AgPSe [Pnma, no. 62] | PBEsol | heat of formation -0.03 eV atom⁻¹
rock-salt HgO [Fm-3m, no. 225], at 8 gigapascals | r2SCAN | cell length a 4.791 Å | calculated density 13.08 g/cc | average nearest-neighbor distance 2.396 Å | minimum first-shell coordination distance d_min of Hg 2.396 Å | longest Hg bond length in the first coordination shell 2.396 Å | ΔV/V -5.059 %; vs lab value: HgO (montroydite, Pnma) at ambient pressure: density = 11.23 g/cm³ (298 K)
Cu2Mo2O7 [P-1, no. 2] | r2SCAN (remark: doubtful) | low-frequency dielectric constant 19.9
HfZr3O8 [I-42m, no. 121] | LDA | calculated energy band gap 4.05 eV
Fe2MnNi4 [Imm2, no. 44] | HSE06 | magnetic moment per atom 1.82 μB per atom
CsTiSe2 [C2/c], -3% biaxial strain in the (100) plane, other dimensions held | HSE06 | electron band mass 1.76 m₀
ZrB12 [Fm-3m, no. 225], (111) in-plane biaxial strain of +1.2% | HSE06 | D(E) averaged from about 0.4 eV below to about 0.4 eV above EF 0.087 states/eV per atom | total energy per atom referenced to zero strain 4.473 meV per atom | average in-plane normal stress (+ tensile, − compressive) 7.599 GPa
GaS [I4/mmm] | HSE06 | calculated energy band gap 0.70 eV; vs lab value: GaS (P63/mmc): band gap = 2.5 eV
Cu2MgSnS2Se2 [C2, no. 5] | GAM | hole conductivity effective mass (directional harmonic mean) 0.319 m₀
PdAu2AgIn2 [R3m, no. 160] | HSE06 | D(E) averaged from about 0.2 eV below to about 0.2 eV above EF 0.339 states/eV per atom
C8H4P2 [P2_1/c, no. 14] | rVV10 (remark: doubtful: it relaxed to a cell whose proportions differ from the given one's by over 8%) | V/N 13.9 Å³/atom
CdAl2O4 [P-42m, no. 111], in the CdGa2O4 lattice | HSE06 | average nearest-neighbor distance 1.869 Å | average distance from the Al site to its 4 nearest neighbors 1.804 Å